Calculated properties

Q: What does r²SCAN+rVV10 with HSE06 band edges give for a substitutional barium impurity at the aluminum site (Ba_Al) in zinc-blende AlSb (remark: this method missed its lab check on levels)?
A: The zero phonon line (electron capture at charge 0) is 0.90 eV.

Task: estimate the r²SCAN with HSE06 band edges result for Pb on Al's site in luzonite Ga3AlAs4 (P-43m) (an ordered alloy) (remark: this method missed its lab check on levels).
Answer: zero phonon line (hole capture at charge 0) 1.35 eV, relaxation energy (hole capture at charge 0) 0.15 eV, mean phonon energy (hole capture at charge 0) 23 meV, lower bound on the Huang Rhys factor (hole capture at charge 0) 6.3, classical barrier to nonradiative capture (hole capture at charge 0) 2.46 eV and emission width at 300 K (hole capture at charge 0) 0.21 eV

Task: estimate the HSE06 result for interstitial molybdenum (Mo_i) in zinc-blende InAs (remark: a lower state may be missing; a charge may not be stable; this method missed its lab check on levels).
Answer: zero phonon line (hole capture at charge +1) 0.23 eV

Task: estimate the r²SCAN with HSE06 band edges result for a substitutional silicon impurity at the oxygen site (Si_O) in rhombohedral LaAlO3 (remark: an unsure finite-size correction; a charge may not be stable).
Answer: zero phonon line (hole capture at charge +3) 3.20 eV, relaxation energy (hole capture at charge +3) 1.50 eV, mean phonon energy (hole capture at charge +3) 42 meV, lower bound on the Huang Rhys factor (hole capture at charge +3) 35.8, classical barrier to nonradiative capture (hole capture at charge +3) 0.48 eV and emission width at 300 K (hole capture at charge +3) 0.72 eV

Task: estimate the r²SCAN with HSE06 band edges result for interstitial argon (Ar_i) in alpha-Ga2O3 (remark: the carriers may be the host's own; a lower state may be missing).
Answer: zero phonon line (electron capture at charge +1) 2.53 eV, relaxation energy (electron capture at charge +1) 1.67 eV, mean phonon energy (electron capture at charge +1) 53 meV, lower bound on the Huang Rhys factor (electron capture at charge +1) 31.6, classical barrier to nonradiative capture (electron capture at charge +1) 0.11 eV and emission width at 300 K (electron capture at charge +1) 0.80 eV

Task: estimate the DD-RSH-CAM result for a substitutional boron impurity at the zirconium site (B_Zr) in zircon-type ZrSiO4 (remark: a charge may not be stable; this method missed its lab check on levels).
Answer: zero phonon line (electron capture at charge 0) 5.56 eV, relaxation energy (electron capture at charge 0) 1.64 eV, mean phonon energy (electron capture at charge 0) 83 meV, lower bound on the Huang Rhys factor (electron capture at charge 0) 19.8, classical barrier to nonradiative capture (electron capture at charge 0) 2.34 eV and emission peak if radiative (electron capture at charge 0) 3.92 eV

Task: estimate the HSE06 result for a substitutional platinum impurity at the aluminum site (Pt_Al) in ordered Ga0.75Al0.25P (P-43m) (an ordered alloy) (remark: a lower state may be missing; a charge may not be stable).
Answer: zero phonon line (electron capture at charge 0) 1.38 eV, relaxation energy (electron capture at charge 0) 0.21 eV, mean phonon energy (electron capture at charge 0) 30 meV, lower bound on the Huang Rhys factor (electron capture at charge 0) 7.1, classical barrier to nonradiative capture (electron capture at charge 0) 1.62 eV and emission peak if radiative (electron capture at charge 0) 1.17 eV

Q: What does HSE06 give for a substitutional sodium impurity at the aluminum site (Na_Al) in ordered In0.5Al0.5P (P-4m2)?
A: The zero phonon line (electron capture at charge -1) is 1.60 eV, the relaxation energy (electron capture at charge -1) is 0.33 eV, the mean phonon energy (electron capture at charge -1) is 29 meV, the lower bound on the Huang Rhys factor (electron capture at charge -1) is 11.2, the classical barrier to nonradiative capture (electron capture at charge -1) is 1.25 eV and the emission peak if radiative (electron capture at charge -1) is 1.28 eV.

Q: What does HSE06 give for a substitutional vanadium impurity at the gallium site in ordered Ga0.25Al0.75P (P-43m) (an ordered alloy) (remark: this method missed its lab check on levels)?
A: The zero phonon line (hole capture at charge -1) is 1.88 eV, the relaxation energy (hole capture at charge -1) is 0.19 eV, the mean phonon energy (hole capture at charge -1) is 43 meV, the lower bound on the Huang Rhys factor (hole capture at charge -1) is 4.6, the classical barrier to nonradiative capture (hole capture at charge -1) is 3.65 eV and the emission peak if radiative (hole capture at charge -1) is 1.68 eV.

Task: estimate the r²SCAN with HSE06 band edges result for Ir on Al's site in YAG (Y3Al5O12) (Ia-3d) (on the 16a site with 6 O neighbours at a mean 1.92 Å).
Answer: zero phonon line (electron capture at charge +1) 3.55 eV, relaxation energy (electron capture at charge +1) 0.90 eV, mean phonon energy (electron capture at charge +1) 81 meV, lower bound on the Huang Rhys factor (electron capture at charge +1) 11.0, classical barrier to nonradiative capture (electron capture at charge +1) 1.96 eV and emission width at 300 K (electron capture at charge +1) 0.66 eV

Q: What does HSE06 give for Hf on Ga's site in Ga7AlAs8 (F-43m) (an ordered alloy, on the 24g site with 4 As neighbours at a mean 2.46 Å) (remark: this method missed its lab check on levels)?
A: The zero phonon line (hole capture at charge 0) is 1.32 eV, the relaxation energy (hole capture at charge 0) is 0.07 eV, the emission peak if radiative (hole capture at charge 0) is 1.25 eV and the emission width at 300 K (hole capture at charge 0) is 0.14 eV.

Task: estimate the HSE06 result for a substitutional cobalt impurity at the magnesium site (Co_Mg) in ordered Mg0.5Zn0.5O (Pmc21) (an ordered alloy) (remark: this method missed its lab check on levels).
Answer: zero phonon line (electron capture at charge +1) 2.24 eV, relaxation energy (electron capture at charge +1) 1.00 eV, mean phonon energy (electron capture at charge +1) 74 meV, lower bound on the Huang Rhys factor (electron capture at charge +1) 13.5, classical barrier to nonradiative capture (electron capture at charge +1) 0.38 eV and emission peak if radiative (electron capture at charge +1) 1.23 eV

Task: estimate the DD-RSH-CAM result for a substitutional calcium impurity at the germanium site (Ca_Ge) in tetragonal GeO2.
Answer: zero phonon line (electron capture at charge -1) 3.13 eV, relaxation energy (electron capture at charge -1) 1.55 eV, mean phonon energy (electron capture at charge -1) 61 meV, lower bound on the Huang Rhys factor (electron capture at charge -1) 25.5, classical barrier to nonradiative capture (electron capture at charge -1) 0.40 eV and emission peak if radiative (electron capture at charge -1) 1.58 eV

Q: What does DD-RSH-CAM give for a substitutional silver impurity at the titanium site (Ag_Ti) in ordered PbZr0.5Ti0.5O3 (R3m)?
A: The zero phonon line (electron capture at charge -2) is 3.00 eV, the relaxation energy (electron capture at charge -2) is 1.50 eV, the mean phonon energy (electron capture at charge -2) is 57 meV, the classical barrier to nonradiative capture (electron capture at charge -2) is 0.38 eV, the emission peak if radiative (electron capture at charge -2) is 1.51 eV and the emission width at 300 K (electron capture at charge -2) is 0.77 eV.

Task: estimate the HSE06 result for a substitutional indium impurity at the germanium site (In_Ge) in ordered GeSe0.25S0.75 (P-1) (an ordered alloy, on the 2i site with 3 S neighbours at a mean 2.44 Å) (remark: a charge may not be stable; not checked against measurements).
Answer: zero phonon line (electron capture at charge 0) 1.01 eV, relaxation energy (electron capture at charge 0) 0.29 eV, mean phonon energy (electron capture at charge 0) 27 meV, lower bound on the Huang Rhys factor (electron capture at charge 0) 10.7, classical barrier to nonradiative capture (electron capture at charge 0) 0.43 eV and emission peak if radiative (electron capture at charge 0) 0.71 eV

Q: What does r²SCAN with HSE06 band edges give for interstitial ruthenium (Ru_i) in ordered In0.25Al0.75As (P-43m) (an ordered alloy) (remark: a lower state may be missing)?
A: The zero phonon line (electron capture at charge +1) is 1.26 eV, the relaxation energy (electron capture at charge +1) is 0.20 eV, the mean phonon energy (electron capture at charge +1) is 28 meV, the lower bound on the Huang Rhys factor (electron capture at charge +1) is 7.4, the classical barrier to nonradiative capture (electron capture at charge +1) is 1.36 eV and the emission width at 300 K (electron capture at charge +1) is 0.25 eV.

Task: estimate the HSE06 result for a substitutional titanium dopant (Ti_Si) in Si-I (remark: this method missed its lab check on levels).
Answer: zero phonon line (hole capture at charge -1) 0.97 eV, relaxation energy (hole capture at charge -1) 0.06 eV, emission peak if radiative (hole capture at charge -1) 0.91 eV and emission width at 300 K (hole capture at charge -1) 0.13 eV

Task: estimate the HSE06 result for a substitutional nickel impurity at the niobium site (Ni_Nb) in ζ-Nb2O5 (remark: this method missed its lab check on levels).
Answer: zero phonon line (electron capture at charge -2) 2.47 eV, relaxation energy (electron capture at charge -2) 1.77 eV, mean phonon energy (electron capture at charge -2) 56 meV, lower bound on the Huang Rhys factor (electron capture at charge -2) 31.5 and classical barrier to nonradiative capture (electron capture at charge -2) 0.07 eV

Q: What does r²SCAN with HSE06 band edges give for interstitial silver (Ag_i) in zinc-blende ZnS (remark: a lower state may be missing)?
A: The zero phonon line (hole capture at charge -1) is 3.06 eV, the relaxation energy (hole capture at charge -1) is 0.52 eV, the mean phonon energy (hole capture at charge -1) is 31 meV, the lower bound on the Huang Rhys factor (hole capture at charge -1) is 16.7, the classical barrier to nonradiative capture (hole capture at charge -1) is 3.06 eV and the emission width at 300 K (hole capture at charge -1) is 0.41 eV.

Task: estimate the DD-RSH-CAM result for a substitutional palladium impurity at the lanthanum site (Pd_La) in cubic La2O3 (on the 8a site with 6 O neighbours at a mean 2.45 Å).
Answer: zero phonon line (hole capture at charge -2) 3.55 eV, relaxation energy (hole capture at charge -2) 1.76 eV, mean phonon energy (hole capture at charge -2) 42 meV, classical barrier to nonradiative capture (hole capture at charge -2) 0.46 eV, emission peak if radiative (hole capture at charge -2) 1.80 eV and emission width at 300 K (hole capture at charge -2) 0.78 eV

Task: estimate the r²SCAN with HSE06 band edges result for interstitial phosphorus (P_i) in orthorhombic YF3 (Pnma) (remark: a lower state may be missing; an unsure finite-size correction).
Answer: zero phonon line (hole capture at charge +2) 5.15 eV, relaxation energy (hole capture at charge +2) 3.45 eV, mean phonon energy (hole capture at charge +2) 31 meV, lower bound on the Huang Rhys factor (hole capture at charge +2) 109.9, classical barrier to nonradiative capture (hole capture at charge +2) 0.21 eV and emission width at 300 K (hole capture at charge +2) 1.05 eV

Task: estimate the r²SCAN with HSE06 band edges result for a substitutional magnesium impurity at the tin site (Mg_Sn) in inverse spinel Zn2SnO4 (P4122).
Answer: zero phonon line (hole capture at charge -2) 1.75 eV

Task: estimate the DD-RSH-CAM result for a substitutional iridium impurity at the beryllium site (Ir_Be) in wurtzite BeO (P63mc).
Answer: zero phonon line (electron capture at charge +1) 6.49 eV, relaxation energy (electron capture at charge +1) 2.27 eV, mean phonon energy (electron capture at charge +1) 78 meV, lower bound on the Huang Rhys factor (electron capture at charge +1) 29.2, classical barrier to nonradiative capture (electron capture at charge +1) 1.96 eV and emission peak if radiative (electron capture at charge +1) 4.22 eV

Task: estimate the r²SCAN with HSE06 band edges result for interstitial Ag in ceria (CeO2) (Fm-3m) (remark: a lower state may be missing).
Answer: zero phonon line (electron capture at charge +2) 2.65 eV, relaxation energy (electron capture at charge +2) 0.57 eV, mean phonon energy (electron capture at charge +2) 47 meV, lower bound on the Huang Rhys factor (electron capture at charge +2) 12.2, classical barrier to nonradiative capture (electron capture at charge +2) 1.90 eV and emission width at 300 K (electron capture at charge +2) 0.45 eV